Simulation summary

In<sub>4</sub>AlGaP<sub>2</sub>As<sub>4</sub> (#8), +1.5% biaxial strain in the (001) plane; hybrid DFT (HSE06); calculated band gap 0.73 eV
RbIrS<sub>2</sub> (#160); r²SCAN+D3(BJ)-ATM (remark: doubtful: it includes the strain energy of another functional's geometry); energy of formation -0.92 eV per atom